CuCNSe in P6<sub>3</sub>mc | GGA-PBEsol | mean electronic relative permittivity: 5.007 | long-wavelength refractive index (mean over directions): 2.238 | birefringence (extraordinary less ordinary index): 0.451
AlSCl in P21/m | LDA | lowest optical phonon at the zone centre (negative if imaginary): 65.06 cm⁻¹
Hf3MoCN3 in Amm2 | HISS+SOC | density of states within about 0.2 eV of the Fermi level: 0.168 states/eV per atom
ordered Cs<sub>0.25</sub>Rb<sub>0.5</sub>K<sub>0.25</sub>H in P4/mmm, -1.5% (001) biaxial strain | PET-OMat-S (machine-learned potential) | volume: 27.6 Å³ per atom
Hf<sub>2</sub>N<sub>2</sub>O in I4/mmm | LDA | volume: 16.8 Å³ per atom
MnNb in Pm-3m | GGA-PBEsol | elastic constant C44: 66.06 GPa | Poisson's ratio (Hill average): 0.324 | longitudinal speed of sound in a polycrystal: 6.452 km/s | transverse speed of sound in a polycrystal: 3.295 km/s | elastic Debye temperature: 457.5 K
ordered Ga<sub>0.2</sub>Al<sub>0.8</sub>As<sub>0.2</sub>Sb<sub>0.8</sub> in R3m, +3% (0001) biaxial strain, out-of-plane dimension fixed | r²SCAN | lowest optical phonon at the zone centre (negative if imaginary): 40.40 cm⁻¹
La2Cu2SbP in P-6m2 | PET-OMat-S (machine-learned potential) | lowest optical phonon at the zone centre (negative if imaginary): 29.72 cm⁻¹
Pb<sub>7</sub>S<sub>2</sub>Se<sub>2</sub>Te<sub>3</sub> in C2/m | r²SCAN | volume: 30.9 Å³ per atom
Y<sub>2</sub>Ag<sub>5</sub>PtP<sub>2</sub> in Fmm2 | PET-MAD-S 1.6 (machine-learned potential) | bulk modulus: 81 GPa
B<sub>2</sub>AsN in P-4m2, +1.5% (001) biaxial strain | HSE | lowest optical phonon at the zone centre (negative if imaginary): 329.3 cm⁻¹
YFeB<sub>2</sub>O<sub>6</sub> in R-3 | GGA-PBEsol (remark: not the ground state) | elastic constant C33: 187.8 GPa | elastic constant C44: 64.27 GPa | largest spin moment on one atom: 3.982 μB | Poisson's ratio (Hill average): 0.320 | longitudinal speed of sound in a polycrystal: 7.715 km/s | transverse speed of sound in a polycrystal: 3.972 km/s